DFT results

[HSE06] InGaZnO4 in P2/m, indium vacancy adjacent to a gallium-on-zinc antisite defect, with its cations ordered, on the In site with 6 O neighbours at a mean 2.19 Å, net spin 2 μB at charge +2 and 1 μB at charge +1 (remark: the same atoms are lower as another defect; such energies were too low in their lab check): vertical emission energy if radiative (electron capture at charge +2) = 1.22 eV, vertical photoionization energy (hole release from charge +2) = 1.80 eV
[ωB97M-V//r²SCAN+rVV10] HfF4(100) with a single HfF4 unit added, reaction Hf(NMe2)2* + 2 F* → HfF2(NMe2)2(g) at the added Hf atom (originally bonded to 6 F), 1.52 nm² cell (remark: not checked against measurements): desorption energy of the etch product = 2.56 eV
[PBEsol] Ni in Fm-3m, substrate-free layer, 0.73 nm thick, parallel to the (110) plane, 6 atomic layers (remark: not checked against measurements): excess energy over the bulk crystal (0 K) = 0.476 eV/atom, excess energy per nominal surface area (0 K) = 2.70 J/m²
[HSE06] HfO2 in Pca21, N on O's site next to N on O's site, charge -1, spin 1/2, on the O site with 3 Hf at a mean 2.10 Å and the O site with 4 Hf at a mean 2.18 Å, about C1 symmetry, nucleus: O with 3 Hf at 2.05 to 2.13 Å, 2.81 Å from the atom with the most spin (remark: this charge is never the stable one; the electron may be partly the host's own): principal ¹⁷O hyperfine value (smallest in size) = -5.20 MHz, principal ¹⁷O hyperfine value (middle in size) = -5.30 MHz, principal ¹⁷O hyperfine value (largest in size) = -17.4 MHz, core-polarization part of the isotropic ¹⁷O hyperfine coupling = 3.12 MHz
[harmonic transition-state theory on optB88-vdW//rev-vdW-DF2] reaction MoCp2Cl2* → MoCp2Cl* + Cl* on Mo(110) precovered with 3.4 C2H5 per nm², 1.75 nm² cell (remark: the same calculation in rev-vdW-DF2 missed its lab check on clean surfaces' barriers; any barrier to entering the layer is left out; may be too fast, as any rise to the separated fragments isn't counted): log10 of the reaction probability per collision from the gas (300 °C, if the layer doesn't block it) = 0.0
[HSE06 ΔSCF on r²SCAN+rVV10 geometries] GaN(10-10), with one F on each top Ga and one H on each top N, O atom (in Cl2MoO2; bonded to Mo, and to Ga of the surface) of reacted MoO2Cl2 (turned into Cl2FMoO2 (with F from the slab, on F and Ga)), coverage 1.01 per nm² (remark: not checked against measurements; other products may be lower): core-level O 1s binding-energy shift (relative to O bonded to Mo in gaseous MoO2Cl2) = -1.37 eV
[HSE06] zincite (ZnO), sulfur-on-oxygen substitution adjacent to a sulfur-on-oxygen substitution, charge +1, spin 1/2, about Cs symmetry, nucleus: Zn with 2 O at 1.89 Å and 2 S at 2.27 Å, 2.27 Å from the atom with the most spin (remark: this charge is never the stable one; the isotropic part lacks core polarization): principal ⁶⁷Zn hyperfine value (smallest in size) = -15.4 MHz, principal ⁶⁷Zn hyperfine value (middle in size) = -22.6 MHz, principal ⁶⁷Zn hyperfine value (largest in size) = -29.6 MHz
[rev-vdW-DF2//r²SCAN+rVV10] otherwise clean GaAs(111)A with the 2×2 reconstruction, reaction C(CH3)3* → H* + CH2C(CH3)2(g) (β-hydride elimination; the group's β H atom goes to a surface As atom that is bonded to its site) at two bonded surface atoms (Ga-C(CH3)3 and bare As), 1.66 nm² cell (remark: not checked against measurements): reaction energy (to the separated products) = 1.84 eV, reaction energy (to the adsorbed products, before desorption) = 1.71 eV, desorption energy of the gaseous product = 0.14 eV
[r²SCAN with spin–orbit coupling + Boltzmann transport with a constant relaxation time] Ta2NiSe7 in C2/m, r2SCAN structure, axes b < a < c (remark: the same calculation in r2SCAN missed its lab check on Hall coefficients for a constant mean free path; without dispersion, so weakly bound layers or chains may lie too far apart; its Fermi surface is small, so slight doping could change this greatly; so anisotropic that a polycrystal's value can lie far from the mean): ordinary weak-field Hall coefficient at 295 K (negative if electron-like) (averaged over directions) = 52.9 ×10⁻¹⁰ m³/C
[r2SCAN] amorphous In-Ga-Zn-O (In:Ga:Zn = 2:1:1), Zn atom (bonded to 4 O; 3.05 Å from the defect) at an O vacancy holding one H (charge -1; as H on metal; the missing O was bonded to 1 In, 1 Ga and 1 Zn; nearest metals Zn at 1.5 Å, Ga at 1.8 Å, In at 2.0 Å, Ga at 2.7 Å and Zn at 3.5 Å) (remark: not checked against measurements; a learned potential made the glass; the structure isn't a minimum in HSE06; it may ionize in a larger cell; metals trap two of the electrons, and in HSE06 such forms are almost never as stable as charge +1; without the cell's charged background, about 0.2 eV higher per unit of positive charge; with the core hole its sign may differ): initial-state Zn 1s binding-energy shift (relative to its element's mean in the defect-free film) = 0.04 eV, initial-state Zn 1s binding-energy shift (relative to the same atom without the defect) = -0.03 eV
[r2SCAN] amorphous In-Ga oxide (In:Ga = 1:2), Ga atom (bonded to 5 O at 1.84 to 2.21 Å), defect-free, quenched sample 5 (remark: such values missed their lab check; a learned potential made the glass): quadrupole coupling C_Q of ⁷¹Ga = 16.8 MHz, field-gradient asymmetry η = 0.77
[harmonic transition-state theory on r²SCAN+rVV10//rev-vdW-DF2] cyclo[CH2CH2CH2CH2CH2CH2]* → cyclo[CH2CH2CH2CH2CH2CH]* + H* on Al/Ru-terminated RuAl(110) (remark: the same calculation in rev-vdW-DF2 missed its lab check on barriers; the slab's lower magnetic state isn't used): log10 of the forward rate constant in s⁻¹ (200 °C) = 6.8, log10 of the forward rate constant in s⁻¹ (300 °C) = 7.8, log10 of the forward rate constant in s⁻¹ (400 °C) = 8.6, log10 of the backward rate constant in s⁻¹ (300 °C, per site at unit coverages) = 6.2, log10 of the reaction probability per collision from the gas (300 °C) = -0.6
[r2SCAN] α-quartz SiO2 in P3221, copper interstitial adjacent to a boron-on-silicon substitution, net spin 1 μB at charge -1 and 0 μB at charge -2, in a metastable form at charge -1 (remark: it has rearranged away from the named sites; one charge is never the lowest (negative U); this method missed its lab check): transition level above valence band (-1/-2) = 3.97 eV, transition level below conduction band (-1/-2) = 2.63 eV
[B3LYP-D4/C-PCM] the second transition state in the aqueous cleavage of the Si-N bond of SiF3-NHCH3 (a cluster model of SiCN) by HF, 3 further explicit waters, etchant at 1 mol/L, associative path; at this point: 2 H transfers: Si-N distance (bond to the leaving group) = 1.740 Å, magnitude of the imaginary frequency = 464 cm-1
[PBEsol] β-Si3N4(0001) with 6.0 NH2 and 6.0 NH per nm², band of the symmetric N-H stretch of weakly hydrogen-bonded NH2 bonded to Si (5 modes per cell) at the reacting site before the step N-MoF5* + NH3 → N-MoF4(NH2)* + HF (earlier: MoF6 binds at N-H and loses F as HF; one surface proton had also moved), 1.5 nm² cell (remark: not checked against measurements; rough, from few k-points): infrared intensity (per cell, summed over both in-plane directions) = 460 km/mol
[r²SCAN on HSE06 geometries] wurtzite AlN, scandium-on-aluminum substitution adjacent to a boron-on-aluminum substitution, charge -1, spin 1/2, about C1 symmetry, nucleus: N with 4 Al at 1.89 to 1.94 Å and 1 Sc at 2.86 Å, 2.86 Å from the atom with the most spin: quadrupole coupling eQVzz/h of ¹⁴N = 0.57 MHz, net spin on the atom (in its Voronoi cell) = 0.044 electrons
[r²SCAN + transition-state theory with a kT/h prefactor] silicon dangling bond with two Si neighbors and one O neighbor, near the interface between Si(001) and SiO2, 1.2 Å into the Si from interface 1, total charge +1, reaction: Si-H + H in a bond of the channel → bare Si + H2 (remark: one path at one site in one model; the same calculation in HSE06 missed its lab check): log10 of the zero-point-corrected reverse rate per second (at 125 °C) = 3.9, log10 of the zero-point-corrected reverse rate per second (at 400 °C) = 7.8
[PBE0-D3(BJ)/SMD//B3LYP-D4 with no outer waters and a literature proton hydration energy] [TeO(C2H3O2)(OH)4]⁻ = [TeO2(C2H3O2)(OH)3]²⁻ + H⁺ (aqueous), ligand, in any protonation state: acetate (remark: the same calculation in ωB97M-V/SMD missed its lab check; the method's mean absolute error on like measurements is 4.1 log units): pKa at 25 °C = 15.4
[HSE06 on r²SCAN geometries] SiC in F-43m, P_C at the perfect screw dislocation, Burgers vector 1/2⟨110⟩, line along ⟨110⟩, core structure: glide set, reconstructed with a double period, one defect per 12.3 Å of line (remark: the same calculation in r2SCAN missed its lab check in Si): binding energy to the dislocation (positive if they attract, charge +1) = 1.40 eV
[RPBE-D3(0) on r²SCAN+rVV10 geometries] single HCl molecule + free-standing monolayer h-BN with an 16-atom, four-ring pyrene-shaped pore and 10 rim atoms each terminated by one H, the relaxed defect's two sides differ, and one is called the upper (remark: r2SCAN+rVV10 missed its lab check on the few such cases measured): adsorption energy (in its physisorption well on the upper side, negative if bound) = -0.287 eV
[rev-vdW-DF2//r²SCAN+rVV10] CoCl2(10-14) with a single CoCl2 unit added, reaction Co(OCH3)* + Cl* + CH3OH(g) → Co(OCH3)2* + HCl(g) at the added Co atom (originally bonded to 4 Cl), 1.49 nm² cell (remark: not checked against measurements; its electronic state is in doubt): reaction energy of the ligand's uptake = 0.39 eV
[HSE06] diamond cubic Si in Fd-3m, substitutional silver atom, charge +1, spin 1, about Cs symmetry, nucleus: Si with 4 Si at 2.35 to 2.36 Å, 5.84 Å from the atom with the most spin, mean of 4 alike (remark: the ground state is unsure; the isotropic part lacks core polarization): isotropic ²⁹Si hyperfine coupling a = -3.22 MHz, axial ²⁹Si hyperfine coupling b (A∥ = a + 2b) = -1.06 MHz
[PBEsol on HSE06 geometries] hexagonal La2O3 in P-3m1, Hf on La's site next to Sr on La's site, charge +1, spin 1/2, about C1 symmetry, nucleus: La with 7 O at 2.34 to 2.77 Å, 2.67 Å from the atom with the most spin (remark: a lower, rearranged state exists; the isotropic part lacks core polarization): isotropic ¹³⁹La hyperfine coupling a = -13.9 MHz, axial ¹³⁹La hyperfine coupling b (A∥ = a + 2b) = 1.60 MHz
[r2SCAN] amorphous indium zinc oxide with an atomic In:Zn ratio of 1:2, Zn atom (bonded to 4 O at 1.93 to 2.00 Å), defect-free, quenched sample 7 (remark: such values missed their lab check; a learned potential made the glass): quadrupole coupling C_Q of ⁶⁷Zn = 23.7 MHz, field-gradient asymmetry η = 0.53
[r2SCAN] RhAl in Pm-3m, interstitial I, most stable site, I next to 2 Al and 4 Rh, host Al displaced off the lattice sites: Bader charge of I = -0.53 e, Bader volume of I = 19.6 Å³
[PBEsol] diffusion of the pair of substitutional Cl and a vacancy on Al sites along the coincidence interface of Al3Sc(111) with Ru(0001), matched at 3:13 surface cells, rotated by 16.1°, Ru strained by 2.7% and 2.7% (remark: the same calculation in r2SCAN missed its lab check; an idealized interface): segregation energy from the same defect in bulk Al3Sc (negative if bound) = -0.95 eV
[LAK ΔSCF on r²SCAN geometries] amorphous gallium zinc oxide with an atomic Ga:Zn ratio of 1:2, O atom (neighbours Ga at 1.83 Å (which has 4 O), Ga at 1.84 Å (4 O), Zn at 2.13 Å (4 O); 3.5 Å from the defect) at an O vacancy (charge +2; the missing O was bonded to 1 Ga and 2 Zn; nearest metals Ga at 1.9 Å, Zn at 2.6 Å, Zn at 3.0 Å, Ga at 3.0 Å and Zn at 3.6 Å) (remark: not checked against measurements; a learned potential made the glass; without the cell's charged background, about 0.2 eV higher per unit of positive charge): core-level O 1s binding-energy shift (relative to its element's mean in the defect-free film) = -0.30 eV
[PBEsol on r²SCAN geometries] TiSi in Pnma, Ge migration by the vacancy mechanism, on Si's site, paired with a vacancy of Si, axes b < c < a (remark: not checked against measurements): solute-vacancy binding energy (positive if they attract) = 0.24 eV
[r²SCAN+rVV10] hydroxylated α-Al2O3(0001) slab carrying 15.3 bridging OH groups per square nanometer of surface, Hf atom (in H2HfO2; bonded to 2 O, and to 3 O of the surface) of the adsorbed product of the step O-H* + O-Hf(OH)3* → (O)2Hf(OH)2* + H2O (earlier: HfCl4 binds at O-H and loses Cl as HCl, then H2O replaces the grafted group's Cl with OH, releasing HCl (three times)), coverage 0.73 per nm² (remark: the product may have lower forms): height above the adsorbate-free surface's top heavy atom = 1.1 Å
[r2SCAN] ZB InP, phosphorus vacancy adjacent to a beryllium-on-indium substitution, charge 0 (remark: such values missed their lab check, which had only other elements; one k-point can split like atoms by about 0.3 eV): initial-state P 2p binding-energy shift from the perfect crystal (mean over 3 atoms 2.8 Å from the defect's centre) = -0.15 eV, initial-state In 3d binding-energy shift from the perfect crystal (mean over 2 atoms 3.1 Å from the defect's centre) = 0.42 eV, initial-state In 3d binding-energy shift from the perfect crystal (one atom 3.6 Å from the defect's centre) = 0.67 eV, initial-state In 3d binding-energy shift from the perfect crystal (mean over 2 atoms 4.1 Å from the defect's centre) = 0.01 eV, initial-state P 2p binding-energy shift from the perfect crystal (mean over 2 atoms 4.2 Å from the defect's centre) = 0.08 eV, initial-state P 2p binding-energy shift from the perfect crystal (mean over 2 atoms 4.4 Å from the defect's centre, the lower in value of 2 sorts there) = -0.06 eV
[RPBE//r²SCAN+rVV10] β-ZrF4 (-111) facet, reaction Zr* + 4 F* + 4 HBr(g) → Zr vacancy + ZrBr4(g) + 4 HF(g) at a top Zr atom (originally bonded to 6 F), 1.80 nm² cell (remark: r2SCAN+rVV10 missed its lab check on which materials etch): overall reaction energy per atom removed = 1.46 eV
[RPBE//rev-vdW-DF2] Ti(CH3)2* → Ti(CH3)* + CH3* on the Si/Ti-terminated C54-TiSi2(131) surface, indexed with a < b < c (remark: this method puts whole depositions too far uphill): reaction energy (each species adsorbed separately) = 0.90 eV